Computed values

## TiSi<sub>2</sub> (#70), isolated 1.24 nm thick (010) slab, j ∥ [10-1], 300 K, a < b < c setting, 18 layers of atoms, top and bottom cleaved 0.72 Å beyond the next Ti layer to expose Si, top covered with an ordered array of 4.9 Cl adatoms per nm²
RPBE on rescaled r2SCAN geometries results
remark: not checked against measurements
ballistic conductance per width (Fermi level shifted by -0.2 eV): 6.41 G₀/nm
ballistic conductance per width (Fermi level shifted by -0.1 eV): 5.89 G₀/nm
ballistic conductance per width (Fermi level shifted by +0.1 eV): 5.14 G₀/nm
ballistic conductance per width (Fermi level shifted by +0.2 eV): 5.00 G₀/nm

## gaseous SiMe2(NH2), name: amidodimethylsilicon
binary-encounter-Bethe (BEB) theory on G0W0 levels//ωB97X-D3(BJ) results
remark: not checked against measurements
electron-impact ionization rate coefficient (Maxwellian electrons, kT = 2 eV): 7e-16 m³/s
electron-impact ionization rate coefficient (Maxwellian electrons, kT = 3 eV): 4e-15 m³/s
electron-impact ionization rate coefficient (Maxwellian electrons, kT = 5 eV): 2.1e-14 m³/s
electron-impact ionization rate coefficient (Maxwellian electrons, kT = 10 eV): 1e-13 m³/s

## Cl impurity at the hcp Ru (10-13)[1-210] symmetric tilt GB, substitutional (Ru replaced), solute loading 4.5 atoms per nm²
LAK + Landauer transport results
remark: the same calculation in r2SCAN missed its lab check on pure metals' clean boundaries; may not be converged
specific resistance added to the clean boundary's: 0.285 fΩ m²
specific resistance: 0.603 fΩ m²
mean electron reflection probability: 51.6 %
Landauer conductance per area: 0.8559 ×10¹⁵ S/m²

## amorphous SiO<sub>2</sub> with 4.1 OH groups/nm², O atom (in a molecule with no bond to the surface; bonded to H and C; accepting 2 H bonds from O, donating an H bond to O) of intact adsorbed tBuOH, adsorbed at an areal density of 0.69/nm²
PBEsol ΔSCF on r2SCAN+rVV10 geometries results
remark: not checked against measurements; one small patch, and a learned potential made the glass; the surface is metastable, as it has a lower form
core-level O 1s binding-energy shift (relative to O bonded to H and C in gaseous tBuOH): 0.40 eV